According to r2SCAN+rVV10, a shorted capacitor of tetragonal (P4mm) BaTiO3 (001) between SrO-ended SrRuO3(001) electrodes (17 cation planes thick, ending in TiO2, cubic perovskite SrRuO3 strained to fit the film, abrupt single-domain model, with Al in place of all the outermost cations at its top interface, polarized toward the top interface, reached by spontaneous reversal from the opposite polarity) (remark: the same calculation in HSE06 missed its lab check; sensitive to spin) has an electron Schottky barrier height with polarization pointing away from the interface of 1.35 eV, a Φ_n (P pointing toward the interface) of 1.35 eV, a p-type SBH (polarization away from the interface) of 0.88 eV and a hole Schottky barrier height with polarization pointing toward the interface of 0.87 eV. At the CCSD(T)//ωB97X-D3(BJ) level, the gas-phase dissociative ionization e⁻ + GaMe2Br → GaMeBr + CH3⁺ + 2 e⁻ (remark: not checked against measurements) shows an E_th (thermochemical, 0 K) of 13.01 eV. At the DFT (r2SCAN) level, an O atom (bonded to 2 In, 1 Ga and 1 Zn; 2.92 Å from the defect) at an O vacancy holding one H (charge -1; as H on metal; the missing O was bonded to 2 In and 1 Zn; nearest metals In at 1.9 Å, Zn at 2.2 Å, In at 2.2 Å, Ga at 3.3 Å and Ga at 3.6 Å) in InGaZnO4 in the amorphous phase (remark: not checked against measurements; a learned potential made the glass; it may ionize in a larger cell; metals trap two of the electrons, and in HSE06 such forms are almost never as stable as charge +1; includes a lasting rearrangement of the glass; without the cell's charged background, about 0.2 eV higher per unit of positive charge; with the core hole its sign may differ) shows a ΔE_B(O 1s, initial state) with respect to the pristine-film O average of 0.03 eV and an initial-state chemical shift of the O 1s XPS binding energy from the same atom's defect-free value of -0.13 eV. At the r2SCAN+rVV10//rev-vdW-DF2 level, the CH2CHCHCH2O adsorbate on Rh(111) (remark: the same calculation in rev-vdW-DF2 missed its lab check; the slab's lower magnetic state isn't used) shows an energy of formation from CH4(g), H2O(g) and H2(g) of 3.45 eV. At the hybrid DFT (HSE06) level, La on Hf's site next to interstitial H in monoclinic HfO2 (space group P21/c) (net spin 1 μB at charge -1 and 0 μB at charge -2, in a metastable form at charge -1) (remark: one charge is never the lowest (negative U); such values missed their lab check) shows an E_rel (q = -1, from the q = -2 geometry) of 1.57 eV, a dimensionless Huang–Rhys coupling constant S for the defect relaxing in charge state -1 from its charge -2 geometry of 59, an effective phonon energy ħΩ in charge state -1, along the -1/-2 configuration coordinate of 23 meV, an E_rel (q = -2, from the q = -1 geometry) of 2.07 eV, a dimensionless Huang–Rhys coupling constant S for the defect relaxing in charge state -2 from its charge -1 geometry of 64 and an effective phonon energy ħΩ in charge state -2, along the -1/-2 configuration coordinate of 29 meV. At the harmonic transition-state theory on r2SCAN+rVV10//rev-vdW-DF2 level, the reaction AlH2(Me-amd)* → AlH(Me-amd)* + H* on Cu(111) (Me-amd: N,N'-dimethylacetamidinate) (remark: the same calculation in rev-vdW-DF2 missed its lab check on barriers; no saddle, as the path falls straight to the products; a reactant or product has no intact minimum) shows a log10 of the reverse rate constant in s⁻¹ at 300 °C, per site at unit coverages of 9.3. At the RPBE//rev-vdW-DF2 level, dissociation of adsorbed CH3CH2CH3 into CH3CH2CH2* and H* on Si-terminated TaSi2(10-12) shows an E_TS relative to the gas-phase reactant of 1.69 eV. At the DFT (r2SCAN) level, O interstitial in an amorphous Ga-Zn mixed oxide (Ga:Zn = 1:1 by moles of metal) (charge 0, as a peroxide ion, with O bonded to Zn at 2.10 Å, Ga at 2.25 Å, Ga at 2.27 Å, Zn at 2.34 Å, and O bonded to Zn at 1.98 Å, Zn at 2.06 Å, Zn at 2.06 Å) (remark: a learned potential made the glass) shows a bond distance R_O–O of 1.497 Å, a highest harmonic vibrational frequency of the defect atoms (host fixed) of 806 cm-1 and an avg. Bader charge per atom of that O of -0.73 e. At the CCSD(T)//PBE0-D3(BJ) level, the gas-phase reaction AsH2(SiMe3) → AsH + SiHMe3 (remark: not checked against measurements) shows a ΔH(298 K) of reaction of 181.9 kJ mol⁻¹. At the transition-state theory on rev-vdW-DF2//r2SCAN+rVV10 level, the reaction MoCl5 → MoCl5* (in which the surface's Si-Si bond parts) on Si(100)-(2×1), with one H on each dimer atom (1.18 nm² cell, gas at 10 Pa) (remark: this method missed its lab check on sticking probabilities; a spin crossing wasn't calculated; a structure isn't fully relaxed; other bonds change too; with estimated vibrations) shows a log10 of the first-order rate constant for reaction of the adsorbed species, in s⁻¹, at 250 °C of 2.2. According to harmonic transition-state theory on optB88-vdW//rev-vdW-DF2, CH2CH* + O* → CH2C* + OH* on Co(0001) (remark: the same calculation in rev-vdW-DF2 missed its lab check on barriers) has a log10(k_f/s⁻¹) at 200 °C, per site at unit coverages of 2.9, a log10(k_f/s⁻¹) at 300 °C, per site at unit coverages of 4.7, a log10(k_f/s⁻¹) at 400 °C, per site at unit coverages of 6.0 and a log10 of the reverse rate constant in s⁻¹ at 300 °C, per site at unit coverages of 4.5. At the PBEsol on rescaled r2SCAN geometries level, a free-standing 1.07 nm thick (0001) film of ruthenium (space group P63/mmc) (5 atomic planes, ordered array of 7.9 N adatoms per nm² on the upper surface, at 300 K, current flow in the [1-100] direction) (remark: not checked against measurements) shows a width-normalized ballistic conductance at ΔE_F = -0.2 eV of 17.4 G₀/nm, a width-normalized ballistic conductance at ΔE_F = -0.1 eV of 18.1 G₀/nm, a width-normalized ballistic conductance at ΔE_F = +0.1 eV of 18.7 G₀/nm and a width-normalized ballistic conductance at ΔE_F = +0.2 eV of 19.0 G₀/nm.